{"compound": "ordered BiSbSe1.5S1.5", "system": "2D slab", "method": "MACE-MPA-0 (machine-learned potential)", "mixing energy relative to isostructural BiSbS3 and BiSbSe3 sheets [meV per atom]": 8.563}